DFT results

compound	system	method	remark	thermodynamic transition level ε(0/-1) relative to the valence band maximum of amorphous InGaZnO4 [eV]
interstitial O near the interface of amorphous SiO2 on amorphous InGaZnO4	3.2 Å into the amorphous InGaZnO4 from interface 2, bonded to 2 In + 1 O at charge +1, bonded to 3 In + 1 Zn at charge -2	TASK	one site in one model; a metastable level in HSE06; the glass itself may hold the carrier; includes a wider rearrangement of the stack; the same calculation in HSE06 missed its lab check	2.06